* SmCd2 (space group P6/mmm): DFT (r2SCAN) ΔE_f -0.4 eV atom⁻¹
* Sm2O2Te (space group I4/mmm): DFT (r2SCAN) ΔE_f -3.2 eV atom⁻¹
* SbSeI (space group Pnma): revTPSS ΔE_f -0.4 eV atom⁻¹ [observed: formation enthalpy = -22.3 kcal/mol (vapour pressure measurement)]
* MnVSe3 (space group P2_1/m): DFT (r2SCAN) ΔE_f -0.9 eV atom⁻¹
* Y6IO12 (space group R-3): DFT (r2SCAN) ΔE_f -3.2 eV atom⁻¹
* Cs6Br3Cl2 (space group C2/m): r2SCAN+rVV10 ΔE_f -1.9 eV atom⁻¹
* Heusler Mn2VGa (space group Fm-3m): r2SCAN0 ΔE_f -0.4 eV atom⁻¹
* Ti2Pd3Al (space group P2/m): DFT (r2SCAN) ΔE_f -0.7 eV atom⁻¹
* Ba2RhZn (space group P6_3/mmc): r2SCAN+rVV10 ΔE_f -0.3 eV atom⁻¹
* La2Sc2Ge2N (space group I4/mmm): DFT (r2SCAN) ΔE_f -1.3 eV atom⁻¹
* Li2Pt3B (space group P4_332): PBE0 ΔE_f -0.6 eV atom⁻¹
* La3BCCl3 (space group P-1): DFT (r2SCAN) ΔE_f -1.7 eV atom⁻¹
* LuTa6Cl18 (space group R-3): r2SCAN+rVV10 ΔE_f -1.8 eV atom⁻¹
* Rh2TiSn (space group I4/mmm): MS2 ΔE_f -0.8 eV atom⁻¹
* CsTlNpF6 (space group P312): DFT (r2SCAN) ΔE_f -3.3 eV atom⁻¹
* Sm5Ge3C (space group P6_3/mcm): DFT (r2SCAN) ΔE_f -0.8 eV atom⁻¹
* Rb6Cl5 (space group C2/m): r2SCAN+rVV10 ΔE_f -2.0 eV atom⁻¹
* Ti2TaO6 (space group P4_2nm): r2SCAN+U ΔE_f -3.3 eV atom⁻¹
* Fe3Ga2 (space group C2/m): DFT (r2SCAN) ΔE_f -0.1 eV atom⁻¹
* La3AlO (space group Cmcm): r2SCAN+rVV10 ΔE_f -1.4 eV atom⁻¹
* CrMnRuSi (space group I-4m2): DFT (r2SCAN) ΔE_f -0.3 eV atom⁻¹
* rhombohedral Bi2Se3 (space group R-3m): HSE06, corrected for spin-orbit coupling ΔE_f -0.3 eV atom⁻¹ [observed: formation enthalpy = -33.5 kcal/mol (298 K, high-temperature calorimetry)]
* Ca3NS (space group C2/c): DFT (r2SCAN) ΔE_f -1.4 eV atom⁻¹
* BaMgBiSb (space group I4/mmm): r2SCAN+rVV10 ΔE_f -0.9 eV atom⁻¹